First-principles data

HSE06 run on Nb2W5 (space group R-3m), (10-11) surface, 7.6 Å film finished: calculated band gap = 0.00 eV
rVV10 run on AgS2 (space group Fmmm), free-standing 2D crystal, 3 monolayers finished: calculated band gap = 0.00 eV
HSE06 run on CoNi5 (101) surface (space group P4/mmm), d_slab = 7.1 Å finished: calculated band gap = 0.00 eV
HSE06 run on SrCuNiP2 (space group I-4m2), (100) surface, 12.0 Å film finished: calculated band gap = 0.00 eV
PBEsol run on PdAu (100) surface (space group Pmma), d_slab = 11.7 Å finished: calculated band gap = 0.00 eV
HSE06 run on Sc3Ru2Co (010) surface (space group Cmmm), d_slab = 6.6 Å finished: calculated band gap = 0.00 eV
WC run on BaPd5Ga2 (010) surface (space group Immm), d_slab = 10.6 Å finished: calculated band gap = 0.00 eV
r2SCAN+SOC run on Sc4InBiN2 (space group P-6m2), (11-20) surface, 4.9 Å film finished: calculated band gap = 0.00 eV
HISS run on In6TeS2Se3 (space group Cm), free-standing 2D crystal, 2 monolayers finished: calculated band gap = 2.19 eV
PBEsol run on Ag2Cu7 (11-20) surface (space group R-3), d_slab = 6.8 Å finished: calculated band gap = 0.00 eV
DD-RSH-CAM run on In3Al4P2As5 (space group Cm) finished: calculated band gap = 1.97 eV
HSE06 run on MnFeCoNi (space group P3m1), (11-20) surface, 3.7 Å film finished: calculated band gap = 0.00 eV
HSE06 run on Ca2Pd2Al4SiGe (space group Amm2) finished: calculated band gap = 0.00 eV
HSE12 run on In2Al3PAs4 (space group Cm) finished: calculated band gap = 2.09 eV
HSE12s run on Ra2TlTaO6 (110) surface (space group Fm-3m), d_slab = 6.0 Å finished: calculated band gap = 2.03 eV
PBEsol+DMFT run on MgPt4Ni4 (space group I4/mmm) finished: calculated band gap = 0.00 eV